Computed values

LaPS in Pnma, Ge atom occupying a P lattice site, 1 out of 8 by PET-OMat-S (machine-learned potential) -> substitutional energy 0.81 eV
W4NbZr in F-43m, Fe atom occupying a W lattice site, 1 out of 16 by LDA (remark: doubtful: it includes the strain energy of another functional's geometry) -> substitutional energy 0.09 eV